Hf6AlAs2 [P-62m]; PBEsol; elastic Debye temperature θ_D 306.0 K
Hf₆B₃N₂ [C2/m, monoclinic]; PET-OMat-S (machine-learned potential); elastic Debye temperature θ_D 420.8 K